{"compound": "the reaction TiCl4* + SiCl3* → TiCl3* + SiCl4* on Si-terminated C54-TiSi2(111)", "method": "r2SCAN+rVV10//rev-vdW-DF2", "remark": "the same calculation in rev-vdW-DF2 missed its lab check; further bonds break past the saddle", "activation barrier with respect to the separately adsorbed reactants [eV]": 1.06}
{"compound": "the gas-phase dissociative electron attachment e⁻ + AlClI → AlI + Cl⁻", "method": "r2SCAN-D4//ωB97X-D3(BJ)", "remark": "not checked against measurements", "thermochemical reaction threshold ΔE(0 K) [eV]": -0.17}
{"compound": "Cu(100) bearing 1.0 terrace Br per nm²", "system": "etch step *Cu + *Br → CuBr(g) (the Cu is an adatom, and takes Br from the terrace), 1.01 nm² surface cell", "method": "r2SCAN+rVV10", "remark": "not checked against measurements", "forward activation energy [eV]": 0.17, "reverse barrier from the adsorbed products [eV]": 0.05, "maximum energy climb along the path through desorption, from any state to a later one [eV]": 3.45}
{"compound": "amorphous SiO₂ with 4.1 OH groups/nm²", "system": "C atom (in a molecule with no bond to the surface; bonded to 2 H, N and C; one of 3 alike) of intact adsorbed NEt3, surface coverage 0.69 nm⁻²", "method": "HSE06 ΔSCF on r2SCAN+rVV10 geometries", "remark": "not checked against measurements; one small patch, and a learned potential made the glass; the surface is metastable, as it has a lower form; at best metastable, as a reacted form is lower", "core-level C 1s binding-energy shift (relative to C bonded to 2 H, N and C in gaseous NEt3) [eV]": 0.24}
{"compound": "hydrogen interstitial (H_i) in amorphous Ga-Zn oxide with Ga:Zn = 1:2", "system": "q = -1, hydroxyl site: O coordinated by Zn (2.02 Å), Zn (2.04 Å), Zn (2.38 Å), next O 2.46 Å away from H", "method": "DFT (r2SCAN)", "remark": "a learned potential made the glass; this method's wavenumbers just missed their lab check", "O-H stretching vibration wavenumber without anharmonic correction [cm^-1]": 3733, "O–H distance [angstrom]": 0.967, "q_Bader(H) [e]": 0.57}
{"compound": "gas-phase dissociative electron attachment e⁻ + SiH3(CH2SiMe3) → SiH2(CH2SiMe3) + H⁻", "method": "CCSD(T)//ωB97X-D3(BJ)", "remark": "not checked against measurements", "thermochemical reaction threshold ΔE(0 K) [eV]": 3.18}
{"compound": "bare TiN(100)", "system": "N atom (bonded to N) of intact adsorbed N2, coverage 0.86 per nm²", "method": "r2SCAN ΔSCF on r2SCAN+rVV10 geometries", "remark": "its lab check passed, but had no case like this", "N 1s core-electron binding energy (CEBE) from EF on a scale anchored to one measured line [eV]": 399.58, "EB(N 1s) − EB(substrate N 1s) [eV]": 2.36, "initial-state term of ΔEB(N 1s) relative to the substrate line [eV]": 2.96, "N 1s final-state shift vs. the substrate line [eV]": -0.60}
{"compound": "O-deficient, Sr-doped monoclinic ZrO₂ (P21/c), 3.12% of cation sites holding Sr and 1.56% of O sites empty for charge neutrality", "system": "on a (001) polar-phase template at 0% epitaxial strain, in its own energetically favored orientation, one Zr₃₁SrO₆₃ quasirandom configuration", "method": "r2SCAN+rVV10", "remark": "not checked against measurements", "mean static k value at fixed strain": 19.9, "static ε^S33 in the film frame, long axis along the normal and twofold axis in the plane": 16.7, "average ion-clamped dielectric constant ε∞": 4.85, "ε_min^S (static, smallest principal value)": 16.4, "intermediate principal value of the clamped static dielectric tensor": 21.3, "largest principal static dielectric constant at fixed strain": 21.9}
{"compound": "fragmentation of adsorbed SiH₂N(CH₃)₂ into N(CH₃)₂ and SiH₂ adspecies on Si-terminated t-MoSi₂(112)", "method": "harmonic transition-state theory on optB88-vdW//rev-vdW-DF2", "remark": "the same calculation in rev-vdW-DF2 missed its lab check on barriers", "log10(kf/s⁻¹) at 200 °C": 8.9, "log10(kf/s⁻¹) at 300 °C": 9.6, "log10(kf/s⁻¹) at 400 °C": 10.1, "log10 of the reverse rate constant in s⁻¹ at 300 °C, per site at unit coverages": 8.3}
{"compound": "gas-phase dissociative electron attachment e⁻ + Co(OMe) → Co + OCH3⁻", "method": "PBE0-D3(BJ)//ωB97X-D3(BJ)", "remark": "not checked against measurements; a ground state's spin is unsure", "thermochemical reaction threshold ΔE(0 K) [eV]": 1.41}
{"compound": "CF₂ on 2×1-reconstructed Si₀.₅Ge₀.₅(100) with both atoms of each dimer capped by one Cl", "system": "coverage 0.82 per nm², reacted: its C on 1 Ge and 1 Si, inserted into a surface bond, and in the surface 1 Ge-Si bond opened", "method": "rev-vdW-DF2//r2SCAN+rVV10", "remark": "not checked against measurements; one random arrangement of the alloy; other products may be lower", "reactive adsorption energy relative to the gas-phase molecule (negative = exothermic) [eV]": -1.94}
{"compound": "CH₂NC* + O* → CHNC* + OH* step on the (0001) surface of Ru", "method": "non-spin-polarized r2SCAN+rVV10//rev-vdW-DF2 in VASP", "remark": "the same calculation in rev-vdW-DF2 missed its lab check; these minima needn't be the lowest", "Ea (forward, from the last local minimum before the TS) [eV]": 1.153, "reverse activation energy relative to the adjacent product-side local minimum [eV]": 1.110}
{"compound": "TiHF₃(a) → TiF₃(a) + H(a) on the Al-terminated (110) face of Al₃Ti", "method": "RPBE//rev-vdW-DF2", "energy barrier for the surface reaction from the adsorbed initial state [eV]": 0.83}
{"compound": "InGaZnO₄ in a low-density amorphous state at 5.53 g/cm³", "system": "In atom (bonded to 5 O at 2.06 to 2.25 Å), sample 1, generated by quenching, no defect introduced", "method": "HSE06 on r2SCAN geometries", "remark": "such values missed their lab check, which had only other elements; a learned potential made the glass", "¹¹⁵In quadrupolar coupling constant C_Q [MHz]": 289}
{"compound": "aqueous conversion of [Zn(C4H4O4)(H2O)5] (octahedral, singlet, ligand bound by 1 carboxyl O) to [Zn(C4H4O4)(H2O)4] (octahedral, singlet, ligand bound by 2 carboxyl O)", "system": "balanced by liquid water; ligand, in any protonation state: succinate", "method": "ωB97M-V/SMD//B3LYP-D4 with no outer waters", "remark": "not checked against measurements", "ΔG° at 25 °C [kJ/mol]": -3.5}
{"compound": "diamond cubic Si", "space_group": "Fd-3m", "system": "Au on Si's site next to interstitial H, charge -2, C3v symmetry, local vibrational mode: the only one, mainly a stretch of Au-H", "method": "HSE06 at r2SCAN's lattice", "vibrational wavenumber in the harmonic approximation using a cell with 64 sites and a single k point [cm^-1]": 1953}
{"compound": "β-Si₃N₄", "space_group": "No. 176", "system": "sulfur substitutional on nitrogen, lowest formation energy configuration for each q", "method": "hybrid DFT (HSE06)", "remark": "a doubtful state; its two charges lie on unlike sites or axes; not checked against measurements", "E(−/3−) - E_VBM [eV]": 4.69, "pressure coefficient of ε(-1/-3) − EV [meV/GPa]": -24, "pressure coefficient of EC − ε(-1/-3) [meV/GPa]": 38}
{"compound": "gas-phase reaction AlH2(acac) → AlH(CH3C(O)CHC(CH2)O) + H2", "system": "acac: acetylacetonate", "method": "CCSD(T)//PBE0-D3(BJ)", "remark": "the same calculation in ωB97M-V missed its lab check", "298 K enthalpy of reaction [kJ/mol]": 101.6}
{"compound": "amorphous In-Ga-Zn oxide (In:Ga:Zn = 2:1:1)", "system": "O vacancy (charge +1; the missing O was bonded to 2 In and 2 Zn; nearest metals Zn at 1.8 Å, Zn at 1.9 Å, In at 2.0 Å, In at 2.4 Å and Ga at 3.7 Å)", "method": "HSE06 on r2SCAN geometries", "remark": "not checked against measurements; a learned potential made the glass; it may ionize in a larger cell; this form is never the stable one in HSE06", "In, Ga and H hyperfine-induced ESR width (SD of the full spectrum about its centre) [mT]": 219.8, "rms EPR linewidth ΔB_rms (whole pattern, In, Ga and H hyperfine structure, top-contributing nucleus left out) [mT]": 43.0, "PR_spin (fraction of cell, ≈170 atoms)": 0.076}
{"compound": "adsorbed AlH₂F on Ir(111)", "method": "RPBE//rev-vdW-DF2", "remark": "the same calculation in rev-vdW-DF2 missed its lab check; a bond is so stretched that an adsorbate may be little more than its pieces", "E_ads (negative if bound) [eV]": -3.45, "formation energy w.r.t. Al(s) + HF(g) + H₂(g) [eV]": -3.86}
{"compound": "α-GaN", "system": "cobalt substitutional on gallium, charge -1, spin 3/2, about C3v symmetry, nucleus: N with 4 Ga at 1.93 to 1.96 Å, 4.92 Å from the atom with the most spin, mean of 6 alike", "method": "DD-PBE0 on HSE06 geometries", "isotropic hyperfine parameter A_iso of ¹⁴N [MHz]": 0.60, "¹⁴N anisotropic hyperfine constant b (A∥ = a + 2b) [MHz]": 0.11, "¹⁴N quadrupole coupling constant e²qQ/h [MHz]": -0.20, "Voronoi spin population of the atom [electrons]": 0.004}
{"compound": "gaseous GeH(NCMe)", "system": "name: (acetonitrile)hydridogermanium", "method": "ωB97M-V//ωB97X-D3(BJ)", "remark": "not checked against measurements", "EA_ad (anion is a loosely bound fragment complex) [eV]": 0.91}
{"compound": "gas-phase dissociation AgCl(PMe3) → AgCl + PMe3", "method": "B2GP-PLYP-D3(BJ)//ωB97X-D3(BJ)", "remark": "not checked against measurements", "ΔE_diss(0 K) [eV]": 2.01}
{"compound": "non-crystalline In-Ga oxide of metal composition In:Ga = 1:1", "system": "O atom (bonded to 3 Ga at 1.81 to 1.94 Å), sample 2, generated by quenching, no defect introduced", "method": "r2SCAN with semicore states", "remark": "such values missed their lab check; a learned potential made the glass", "¹⁷O quadrupole coupling constant (C_Q) [MHz]": 5.86}
{"compound": "the gas-phase dissociative ionization e⁻ + WBr3 → WBr2 + Br⁺ + 2 e⁻", "method": "ωB97M-V//ωB97X-D3(BJ)", "remark": "not checked against measurements", "thermochemical reaction threshold ΔE(0 K) [eV]": 15.43}
{"compound": "isolated neutral Ar–Ar atom pair", "system": "lowest-energy electronic solution found, vs. two non-interacting atoms", "method": "scalar-relativistic ωB97M-V", "remark": "the same calculation in r2SCAN missed its lab check on noble gases' repulsion below 80 eV", "interaction energy ΔE_int at 1 Å [eV]": 95.45, "interaction energy ΔE_int at 1.1 Å [eV]": 65.17, "interaction energy ΔE_int at 1.2 Å [eV]": 46.93, "interaction energy ΔE_int at 1.3 Å [eV]": 36.13, "interaction energy ΔE_int at 1.4 Å [eV]": 27.97, "interaction energy ΔE_int at 1.5 Å [eV]": 21.11}
{"compound": "the gas-phase dissociative ionization e⁻ + MnOBr → MnBr⁺ + O + 2 e⁻", "method": "B2GP-PLYP-D3(BJ)//ωB97X-D3(BJ)", "remark": "not checked against measurements", "thermochemical reaction threshold ΔE(0 K) [eV]": 11.50}
{"compound": "magnesium-doped wurtzite ZnO, 25% of cation sites, column-ordered along the c direction", "system": "stress-free Zn₃₆Mg₁₂O₄₈ supercell, coherent polarization reversal via the layered hexagonal structure", "method": "DFT (LDA)", "remark": "the same calculation in r2SCAN+rVV10 missed its lab check; real films switch at far lower fields", "intrinsic coercive field from the maximum slope of the switching path, forward [MV/cm]": 16.2, "backward intrinsic coercive field (maximum-slope estimate from the switching path) [MV/cm]": 16.0}
{"compound": "a free-standing (010) film of 4 cation layers cut from polar orthorhombic (Pca21) HfO2", "system": "polar axis c, bare", "method": "r2SCAN+rVV10", "remark": "not checked against measurements; it may have no barrier to the lower form; only metastable; the k-mesh can miss a band edge", "mean ionization potential (IP) of the top and bottom surfaces [eV]": 7.45, "Eea averaged over the two sides [eV]": 3.14, "computed band gap (counting any surface states) [eV]": 4.31}
{"compound": "gas-phase dissociation Zr(vinyl)Cl3 → Zr(vinyl)Cl2 + Cl", "method": "ωB97M-V//ωB97X-D3(BJ)", "remark": "not checked against measurements", "ΔE_diss(0 K) [eV]": 4.89}
{"compound": "V_O in TiN(001)/a-Al₂O₃/TiN(001) with 5.2 additional O/nm²", "system": "in a-Al₂O₃, 3.8 Å from the outermost atomic plane of the electrode at interface 2, coordinated by 3 Al, 8.6×10¹³ cm⁻²", "method": "hybrid DFT (HSE06)", "remark": "one site in one model", "number of electrons transferred from the defect to the electrode (Bader)": 0.73, "shortest distance across the vacancy, Al-Al [angstrom]": 3.22}
{"compound": "non-crystalline In-Zn oxide of metal composition In:Zn = 1:3", "system": "O atom (bonded to 1 In and 3 Zn; 3.33 Å from the defect) at an O vacancy holding one H (charge +1; as H on metal; the missing O was bonded to 4 Zn; nearest metals Zn at 1.7 Å, Zn at 2.0 Å, Zn at 2.4 Å, Zn at 2.6 Å and Zn at 3.4 Å)", "method": "DFT (r2SCAN)", "remark": "not checked against measurements; a learned potential made the glass; includes a lasting rearrangement of the glass; without the cell's charged background, about 0.2 eV higher per unit of positive charge; with the core hole its sign may differ", "initial-state contribution to the O 1s binding energy shift from the average over O atoms in the defect-free film [eV]": 0.29, "O 1s BE shift (initial state only, same atom, defective minus pristine) [eV]": 0.12}